Calculated properties

With LDA, we obtain for a Si-on-As substitution in Ga7AlP6As2 in Cmm2, No. 35 (site fraction 1/4) (remark: doubtful) a net spin magnetisation per cell of 0.242 μB and a maximum local spin moment of 0.035 μB.